Computed values

[LDA] In4BAs3Sb2 (Cm): electronic DOS in a window of about ±0.2 eV centered on the Fermi energy = 0.075 states/eV per atom
[vdW-DF3-opt2] NbPdSi (P-62m): electronic DOS in a window of about ±0.2 eV centered on the Fermi energy = 0.852 states/eV per atom
[r²SCAN+SOC] α-Sn, +2% (111) biaxial strain, out-of-plane dimension fixed: electronic DOS in a window of about ±0.2 eV centered on the Fermi energy = 0.054 states/eV per atom
[r2SCAN] Ti₂PtPdGa₂ (P6̄m2), at p = 4 GPa: electronic DOS in a window of about ±0.2 eV centered on the Fermi energy = 0.569 states/eV per atom
[r²SCAN+SOC] AuSnSb (P3m1), at 3 GPa: electronic DOS in a window of about ±0.2 eV centered on the Fermi energy = 0.405 states/eV per atom, average electron speed at the Fermi level = 11.38 10⁵ m/s
[PBEsol] TiMoSi (Fmmm), at the lattice parameters of ZrMoSi: electronic DOS in a window of about ±0.2 eV centered on the Fermi energy = 0.985 states/eV per atom, free-carrier plasma energy averaged over all directions = 3.429 eV, orientationally averaged ρλ figure of merit = 12.68 10⁻¹⁶ Ω m²
[r²SCAN+SOC] CaMgAu₂ (P4/mmm), +1.2% [100]/[001] shear strain: electronic DOS in a window of about ±0.2 eV centered on the Fermi energy = 0.357 states/eV per atom, average electron speed at the Fermi level = 8.726 10⁵ m/s, strain energy per atom = 0.289 meV per atom, shear stress σs = 0.378 GPa
[optB86b-vdW] MoRu₃ (P6₃/mmc), at the lattice parameters of MoCo₃: electronic DOS in a window of about ±0.2 eV centered on the Fermi energy = 0.756 states/eV per atom